First-principles data

SrWO4 (space group Cmc21) by r2SCAN -> hydrostatic bulk modulus 98.1 GPa [observed: SrWO4 (I41/a): bulk modulus = 64 GPa]
YFe2Al (space group Pmma) by r2SCAN -> nearest neighbours (Fe–Fe) 2.44 Å, nearest neighbours (Fe–Al) 2.56 Å, nearest neighbours (Y–Fe) 2.85 Å